Simulation summary

According to HSE06, a thin (101)-oriented layer of Sc3PdGa2 (thickness ≈ 9 Å, indexed as {310} in the underlying cubic cell) has a work function φ of 3.6 eV. At the r2SCAN+SOC level, the (010) surface of Ba2InPbP (P21/m) (9.5 Å film) (remark: doubtful: it includes the strain energy of another functional's geometry) shows a surface energy of 0.6 J m⁻². At the r2SCAN level, Cd substituting for La (Cd_La) in La2W3O12 (C2/c, no. 15) (site fraction 1/4) (remark: doubtful: the cell isn't fully relaxed) shows a net magnetic moment of the simulation cell (spin only) of 1 Bohr magnetons and a largest local spin magnetic moment μ_spin of 0.504 Bohr magnetons. At the LDA level, Ru2NiCuAl2 (P4mm) shows an electronic density of states near the Fermi level (within about 0.4 eV) of 0.911 states/eV per atom. At the PBEsol level, GeAs5 (C2/m, no. 12) (remark: doubtful: the cell and its end members may not have kept one structure) shows a mixing energy relative to Ge and As in the R-3m structure of -18.93 meV/atom. According to r2SCAN, CaSnSe2 (P4/mmm) has a lattice constant a of 4.234 Å, a unit-cell edge length c of 5.995 Å, a D_calc of 4.894 g/cc, a mean nearest-neighbour (NN) spacing of 2.994 Å and a mean bond length at the Se site for 6-fold coordination of 2.995 Å. At the HSE06 level, Hf3Mo2Pd(010) surface (Cmmm, no. 65) (t_film = 13.7 Å) (remark: doubtful: it includes the strain energy of another functional's geometry) shows a surface energy of 2.7 J m⁻². At the PBEsol level, neutral Ni on the Cr site (Ni_Cr) in ZrCrNi4 (F-43m, no. 216) (24 atoms per supercell) (remark: not the ground state) shows an electronic density of states near the Fermi level (within about 0.4 eV) of 1.040 states/eV per atom, a spin polarization around the Fermi energy of 9.02 %, a net magnetic moment of the simulation cell (spin only) of 14.07 Bohr magnetons and a largest local spin magnetic moment μ_spin of 3.264 Bohr magnetons. At the TPSSh level, MgZrO3 (Pnma, no. 62) shows a calculated bandgap of 5.1 eV. At the LDA level, PdAu3In2(100) surface (C2/m, no. 12) (t_film = 5.9 Å) shows an electronic density of states near the Fermi level (within about 0.2 eV) of 0.282 states/eV per atom. At the HSE06 level, C substituting for O (C_O) (site 1 of 5) in triclinic CaGe2O5 (site fraction 1/20) shows an energy of substitution of 7.6 eV. According to vdW-DF2, Ca2Pb(100) surface (Pnma, no. 62) (t_film = 14.7 Å) has an E_vac − E_VBM of 3.1 eV. According to HSE06, Ni substituting for Si (Ni_Si) in Zr2Si (I4/mcm, no. 140) (site fraction 1/8) has an electronic density of states near the Fermi level (within about 0.4 eV) of 0.534 states/eV per atom. At the r2SCAN level, Zn substituting for Ga (Zn_Ga) (4-fold site) in Ga4AlN3P2 (C2, no. 5) (site fraction 1/12) shows an energy of substitution of 1.4 eV. According to r2SCAN+SOC, the (11-20) surface of Ru5RhPt2 (P3m1) (4.1 Å film) has an electronic density of states near the Fermi level (within about 0.2 eV) of 1.516 states/eV per atom. According to PBEsol, Gd substituting for Nb (Gd_Nb) in wolframite InNbO4 (site fraction 1/4) has an energy of substitution of 3.7 eV. At the LDA level, Tl3AsSeS2 (Cm, no. 8) shows an atomic volume of 25 Å^3/atom. According to HSE06, a thin (001)-oriented layer of Ta5Mo2 (thickness ≈ 14 Å, indexed as {310} in the underlying cubic cell, Hf substituted for the outermost Ta) has a work function φ of 3.4 eV. At the LDA level, a neutral Zr-site vacancy (V_Zr) in PbRu2ZrO6 (R3, no. 146) (relative to the pure elements, supercell of 40 atoms) (remark: doubtful: it includes the strain energy of another functional's geometry) shows an E_f of 7.0 eV. At the BLYP level, Cd substituting for Pd (Cd_Pd) (site 4 of 4) in Sc3Pd7 (P-1, no. 2) (site fraction 1/21) shows an electronic density of states near the Fermi level (within about 0.4 eV) of 0.316 states/eV per atom. At the DD-r2SCANH level, Ta substituting for Hf in MnHfF6 (R-3) (1 in 4) shows a calculated electronic gap between occupied and empty levels of 5.758 eV, a net magnetic moment of the simulation cell (spin only) of 21 Bohr magnetons and a largest local spin magnetic moment μ_spin of 4.534 Bohr magnetons. According to PBEsol, MgZnTi2O6 (R3, no. 146) has an atomic volume of 10 Å^3/atom. According to PBEsol, Ag substituting for Pt (Ag_Pt) in ZrMnPt2 (I4/mmm, no. 139) (site fraction 1/16) has an electronic density of states near the Fermi level (within about 0.4 eV) of 0.682 states/eV per atom, a spin polarization around the Fermi energy of -46.60 %, a net magnetic moment of the simulation cell (spin only) of 26.61 Bohr magnetons and a largest local spin magnetic moment μ_spin of 3.370 Bohr magnetons. According to PBEsol, orthorhombic CaPbO3(001) surface (t_film = 11.3 Å) has a surface energy of 1.0 J m⁻². According to rMS-RPBEl, SrPdPb3 (Fmm2, no. 42) has a calculated bandgap of 0.0 eV. At the r2SCAN+rVV10 level, Zr2NiS4(010) surface (Cm, no. 8) (t_film = 3.6 Å) shows an electron affinity of 4.4 eV. At the r2SCAN level, a neutral Sb vacancy (site 2 of 2) in Y5ZrSb6 (C2/m) (36-atom cell, from the pure elements) shows an E_f of 3.6 eV. At the PBEsol level, AgAlSTe (I212121, no. 24) (remark: doubtful) shows a mean electronic dielectric constant ε_∞ of 7.710 and a polarization-averaged long-wavelength refractive index of 2.777. According to PBEsol, Al11InP2Sb10 (Amm2, no. 38) has a conduction-band effective mass of 0.17 m0. At the v2-sregTM level, MgNi3(0001) surface (P63/mmc, no. 194) (t_film = 8.2 Å) shows a net magnetization of 0.4 Bohr magnetons per atom. According to r2SCAN, N substituting for C (N_C) (site 3 of 4) in TaSi3C4 (P3m1, no. 156) (site fraction 1/16) has an energy of substitution of -0.8 eV. At the PET-OMAD-S (machine-learned potential) level, Mo substituting for Zr (Mo_Zr) in C15 ZrCr2 (Fd-3m, no. 227) (site fraction 1/8) shows an energy of substitution of 0.5 eV.